{"compound": "K2SnH6", "space_group": "P-3m1", "method": "GGA-PBEsol", "lowest optical phonon at the zone centre (negative if imaginary) [cm⁻¹]": 101.6}
{"compound": "Ca2PtAu", "space_group": "Fm-3m", "method": "r²SCAN", "volume [Å³ per atom]": 22}
{"compound": "In2Ga2AsSb3", "space_group": "Pmm2", "system": "-2% biaxial strain in the (100) plane", "method": "r²SCAN", "energy relative to the unstrained cell [meV/atom]": 7.317, "mean in-plane stress, positive in tension [GPa]": -1.946}
{"compound": "Na2PbCdCl6", "space_group": "R3", "system": "+1% uniaxial strain along [1-100]", "method": "PBEsol+D3", "volume [Å³ per atom]": 25}
{"compound": "C1 Cd1 N2", "space_group": "#122", "system": "+1.5% biaxial strain in (100), no Poisson relaxation", "method": "GGA-PBEsol", "remark": "without LO-TO splitting", "highest zone-center phonon frequency [cm⁻¹]": 2039}
{"compound": "ZrPdSi", "space_group": "F-43m", "method": "LDA", "formation energy [eV per atom]": -0.8}
{"compound": "Cd2 Mg4 S5 Se1", "space_group": "#160", "method": "PBE0", "elastic constant C33 [GPa]": 91.91, "elastic constant C44 [GPa]": 17.23, "Poisson's ratio (Hill average)": 0.349, "longitudinal speed of sound in a polycrystal [km/s]": 5.098, "transverse speed of sound in a polycrystal [km/s]": 2.458, "elastic Debye temperature [K]": 284.6}
{"compound": "Cd3 Hg1 S2 Te2", "space_group": "#156", "system": "6 GPa", "method": "PET-MAD-S 1.6 (machine-learned potential)", "volume [Å³ per atom]": 27}
{"compound": "O3 W1", "space_group": "#113", "system": "+0.75% (001) biaxial strain", "method": "GGA-PBEsol", "energy relative to the unstrained cell [meV/atom]": 0.887, "mean in-plane stress, positive in tension [GPa]": 1.198}
{"compound": "Na2LaBiTe3S", "space_group": "Pm", "method": "OFR2", "volume [Å³ per atom]": 30}
{"compound": "Li2CdSiSe2Te2", "space_group": "Fmm2", "method": "SevenNet-0+D3(BJ) (machine-learned potential)", "formation energy [eV per atom]": -0.6}
{"compound": "Fe2 In3", "space_group": "#164", "method": "r²SCAN", "density of states within about 0.2 eV of the Fermi level [states/eV per atom]": 0.327, "spin polarisation near the Fermi level [%]": -29.37, "largest spin moment on one atom [μB]": 2.707}